Simulation summary

Formula; Space group; System; Functional; Result
AsSSe2Tl3; No. 8; -1.6% uniaxial strain along [001]; DFT-PBE; "maximum first-shell Tl–neighbour separation r_max 3.548 Å; avg. transverse strain εT 0.544 %"
Cu2S4TaTl; No. 40; -2.4% biaxial strain in the (001) plane; DFT-PBEsol; "maximum first-shell Tl–neighbour separation r_max 3.165 Å; lattice strain Δd/d0 of the (001) planes 0.658 %"
CsTlAs2F12; P-1; -2.4% biaxial strain in the (001) plane; DFT-PBE; "maximum first-shell Tl–neighbour separation r_max 3.198 Å; lattice strain Δd/d0 of the (001) planes 2.339 %"
NbS2Se2Tl3; No. 42; -2.4% biaxial strain in the (001) plane; DFT-PBEsol; "maximum first-shell Tl–neighbour separation r_max 4.010 Å; lattice strain Δd/d0 of the (001) planes 1.500 %"
GaSeTeTl; No. 69; +1% uniaxial strain along [100]; DFT-PBE; "maximum first-shell Tl–neighbour separation r_max 3.591 Å; avg. transverse strain εT -0.234 %"